DFT results

Task: estimate the DFT-r2SCAN result for Ta on Cu's site at the top of the slip by 1/2[1-10] on (110) in Cu (Fm-3m) (remark: not checked against measurements; the reference site may not be converged).
Answer: ΔE_seg (site adjacent to the fault plane, nearest position, negative = segregation favored) 0.005 eV and segregation energy at the lowest-energy site near the fault (negative = bound) -0.163 eV

Q: What does r2SCAN ΔSCF on r2SCAN+rVV10 geometries give for a Zn atom (bonded to 3 Ir of the surface) of the adsorbed product of the step ZnEt* → Zn* + Et* (earlier: ZnEt2 dissociates at its bond to Et) on adsorbate-free Ir (111) facet (coverage 0.98 per nm²) (remark: its lab check passed, but had no case like this; its calibration, in a metal, may not carry over; the product may have lower forms)?
A: The Zn 2p3/2 binding energy (referenced to the Fermi level, calibrated to one measured line) is 1021.06 eV.

Q: What does HISS give for N_O in amorphous In-Ga-Zn-O (In:Ga:Zn = 3:1:2) (at an O site originally bonded to In at 2.10 Å, In at 2.18 Å, In at 2.21 Å, In at 2.27 Å) (remark: a learned potential made the glass; not checked against measurements, and a related check on crystals missed; one site in one model; includes a lasting rearrangement of the glass)?
A: The (+1/-1) CTL below the CBM is 1.17 eV and the (+1/-1) CTL above the VBM is 2.01 eV.

Q: What does transition-state theory on PBE0-D3(BJ) on r2SCAN+rVV10 geometries give for one HCl molecule in SiO2 glass (remark: not checked against measurements; a learned potential made the glass; uncertain by an order of magnitude or more; a real film may be far more permeable)?
A: The 5-cell median of log₁₀ permeability at 200 °C in the dilute limit, with permeability in mol·m/(m²·s·Pa) is -29.0, the 5-cell median of log₁₀ permeability at 400 °C in the dilute limit, with permeability in mol·m/(m²·s·Pa) is -24.9 and the 5-cell median of log₁₀ permeability at 900 °C in the dilute limit, with permeability in mol·m/(m²·s·Pa) is -20.6.

Q: What does r2SCAN-D4//ωB97X-D3(BJ) give for the gas-phase protolysis Rh(C2H4)2Cp + HCOOH → Rh(C2H4)2(HCOO) + CpH (remark: the same calculation in ωB97M-V missed its lab check on transition metals' reaction enthalpies)?
A: The molar reaction enthalpy Δ_rH at T = 298 K is 73.7 kJ/mol.

Task: estimate the transition-state theory on r2SCAN+rVV10 result for Mo(CO)6 adsorbed on a full inhibitor layer of hexanethiol (bound by HexSH + OH* → C6H13S* + H2O; 4.5 per nm²) on amorphous Al2O3 surface bearing 7.2 OH groups per nm² (1.11 nm² cell, gas at 10 Pa) (remark: not checked against measurements; one patch of a glass that a learned potential made; the slab has a lower form; with estimated vibrations).
Answer: log10 of the fractional coverage of physisorbed or chemisorbed intact molecules in equilibrium with the gas at 250 °C, not counting reactions -9.0

Task: estimate the transition-state theory on HSE06-D3(BJ)//r2SCAN+rVV10 result for the reaction O-H* + HfCl4 → O-HfCl3* + HCl at a full inhibitor layer of butylamine (bound by BuNH2 + OH* → C4H10N* + H2O; 4.2 per nm²) on amorphous HfO2 surface bearing 6.7 OH groups per nm² (1.19 nm² cell, gas at 10 Pa) (remark: not checked against measurements; from a constrained structure, not a true saddle; one patch of a glass that a learned potential made; the top may be a constrained point on the way into the layer; with estimated vibrations).
Answer: common logarithm of the net per-site reaction rate in s⁻¹ at 150 °C, competition from other reactions ignored 3.2, common logarithm of the net per-site reaction rate in s⁻¹ at 250 °C, competition from other reactions ignored 2.4 and common logarithm of the net per-site reaction rate in s⁻¹ at 350 °C, competition from other reactions ignored 1.8

Q: What does PBEsol (partly with r2SCAN force constants) + T-matrix and Boltzmann transport give for Na on In's site in zinc-blende InP (F-43m) (charge -2, no free-carrier scattering) (remark: the same calculation in r2SCAN missed its lab check on dopants that give free carriers; the defect's scattering is probably a little low)?
A: The lattice thermal conductivity at 300 K for a defect concentration of 1 × 10¹⁷ cm⁻³ is 50.4 W/(m K), the phononic thermal conductivity at 300 K with 1 × 10¹⁸ defects per cubic centimeter is 45.7 W/(m K), the lattice thermal conductivity at 300 K for a defect concentration of 1 × 10¹⁹ cm⁻³ is 30.7 W/(m K), the lattice thermal conductivity (LTC) with 1 × 10^20 defects/cm^3 at T = 300 K is 15.3 W/(m K) and the lattice thermal conductivity at 300 K for a defect concentration of 1 × 10²¹ cm⁻³ is 5.88 W/(m K).